DFT results

molecule of O2 occupying an interstice in an amorphous oxide of In and Ga in the atomic ratio 1:2, 0 charge state, spin-triplet O2 molecule, neither O coordinated to a metal | DFT-r2SCAN (remark: a learned potential made the glass) | O–O bond distance: 1.211 Å | harmonic wavenumber of the highest localised defect vibration (host immobilised): 1528 1/cm | average Bader charge of those O atoms: -0.08 e
interstitial O2 in a-InGaZnO with In:Ga:Zn = 1:4:1, 0 charge state, spin-triplet O2 molecule, neither O coordinated to a metal | DFT-r2SCAN (remark: a learned potential made the glass) | O–O bond distance: 1.204 Å | harmonic wavenumber of the highest localised defect vibration (host immobilised): 1576 1/cm | average Bader charge of those O atoms: -0.06 e
an interstitial O2 molecule in amorphous In-Ga oxide (In:Ga = 2:1), charge 0, as a triplet O2 molecule, with O bonded to no metal, and O bonded to In at 2.62 Å | DFT-r2SCAN (remark: a learned potential made the glass) | O–O bond distance: 1.225 Å | harmonic wavenumber of the highest localised defect vibration (host immobilised): 1435 1/cm | average Bader charge of those O atoms: -0.14 e
amorphous indium gallium zinc oxide (In:Ga:Zn = 2:1:2 in atomic ratio) with interstitial oxygen, charge 0, as a peroxide ion, with O bonded to Ga at 2.12 Å, In at 2.23 Å, and O bonded to Ga at 1.94 Å, Zn at 1.97 Å | DFT-r2SCAN (remark: a learned potential made the glass) | O–O bond distance: 1.496 Å | harmonic wavenumber of the highest localised defect vibration (host immobilised): 852 1/cm | average Bader charge of those O atoms: -0.73 e
single O2 molecule in an interstitial position in amorphous InGaZnO4 cooled from the melt at 3 K/ps, 0 charge state, spin-triplet O2 molecule, neither O coordinated to a metal | DFT-r2SCAN (remark: a learned potential made the glass) | O–O bond distance: 1.210 Å | harmonic wavenumber of the highest localised defect vibration (host immobilised): 1537 1/cm | average Bader charge of those O atoms: -0.06 e
interstitial O in amorphous In-Ga-Zn oxide (In:Ga:Zn = 1:3:2), charge 0, as a peroxide ion, with O bonded to Ga at 1.96 Å, Zn at 2.13 Å, and O bonded to Ga at 1.94 Å, Ga at 2.19 Å | DFT-r2SCAN (remark: a learned potential made the glass) | O–O bond distance: 1.480 Å | harmonic wavenumber of the highest localised defect vibration (host immobilised): 887 1/cm | average Bader charge of those O atoms: -0.71 e
molecule of O2 occupying an interstice in an amorphous oxide of Ga and Zn in the atomic ratio 1:5, charge 0, as a triplet O2 molecule, with O bonded to Zn at 2.44 Å, and O bonded to Zn at 2.40 Å | DFT-r2SCAN (remark: a learned potential made the glass) | O–O bond distance: 1.228 Å | harmonic wavenumber of the highest localised defect vibration (host immobilised): 1414 1/cm | average Bader charge of those O atoms: -0.12 e
an interstitial O2 molecule in amorphous In-Ga oxide (In:Ga = 3:1), charge 0, as a triplet O2 molecule, with O bonded to no metal, and O bonded to no metal | DFT-r2SCAN (remark: a learned potential made the glass) | O–O bond distance: 1.218 Å | harmonic wavenumber of the highest localised defect vibration (host immobilised): 1476 1/cm | average Bader charge of those O atoms: -0.10 e
interstitial O2 in a-InGaZnO with In:Ga:Zn = 1:2:1, charge -1, as a superoxide ion, with O bonded to Zn at 2.04 Å, and O bonded to Zn at 2.15 Å | DFT-r2SCAN (remark: a learned potential made the glass) | O–O bond distance: 1.328 Å | harmonic wavenumber of the highest localised defect vibration (host immobilised): 1180 1/cm | average Bader charge of those O atoms: -0.40 e
molecule of O2 occupying an interstice in an amorphous oxide of In and Zn in the atomic ratio 1:3, charge -1, as a superoxide ion, with O bonded to In at 2.23 Å, and O bonded to Zn at 2.02 Å, Zn at 2.25 Å | DFT-r2SCAN (remark: a learned potential made the glass) | O–O bond distance: 1.339 Å | harmonic wavenumber of the highest localised defect vibration (host immobilised): 1100 1/cm | average Bader charge of those O atoms: -0.43 e
self-trapped-hole peroxide state (q = +2) in amorphous Ga2O3, charge +2, as a peroxide ion, with O bonded to Ga at 1.95 Å, Ga at 2.02 Å, and O bonded to Ga at 1.90 Å, Ga at 2.06 Å, Ga at 2.28 Å | DFT-r2SCAN (remark: a learned potential made the glass) | O–O bond distance: 1.487 Å | harmonic wavenumber of the highest localised defect vibration (host immobilised): 891 1/cm | average Bader charge of those O atoms: -0.72 e
interstitial O2 in a-In2O3, charge -1, as a superoxide ion, with O bonded to In at 2.26 Å, In at 2.40 Å, and O bonded to In at 2.34 Å, In at 2.48 Å | DFT-r2SCAN (remark: a learned potential made the glass) | O–O bond distance: 1.314 Å | harmonic wavenumber of the highest localised defect vibration (host immobilised): 1196 1/cm | average Bader charge of those O atoms: -0.41 e
interstitial O2 in a-InGaZnO with In:Ga:Zn = 3:2:1, 0 charge state, spin-triplet O2 molecule, neither O coordinated to a metal | DFT-r2SCAN (remark: a learned potential made the glass) | O–O bond distance: 1.206 Å | harmonic wavenumber of the highest localised defect vibration (host immobilised): 1585 1/cm | average Bader charge of those O atoms: -0.04 e
an interstitial O2 molecule in amorphous In-Ga-Zn oxide (In:Ga:Zn = 4:1:1), charge -2, as a peroxide ion, with O bonded to Zn at 2.03 Å, Zn at 2.13 Å, and O bonded to Ga at 1.96 Å, Ga at 2.04 Å, In at 2.38 Å | DFT-r2SCAN (remark: a learned potential made the glass) | O–O bond distance: 1.469 Å | harmonic wavenumber of the highest localised defect vibration (host immobilised): 884 1/cm | average Bader charge of those O atoms: -0.71 e
interstitial O2 in a-InGaZnO with In:Ga:Zn = 2:1:1, charge -2, as a peroxide ion, with O bonded to Ga at 2.13 Å, In at 2.26 Å, In at 2.36 Å, and O bonded to Zn at 2.14 Å, Ga at 2.17 Å, In at 2.34 Å | DFT-r2SCAN (remark: a learned potential made the glass) | O–O bond distance: 1.475 Å | harmonic wavenumber of the highest localised defect vibration (host immobilised): 889 1/cm | average Bader charge of those O atoms: -0.72 e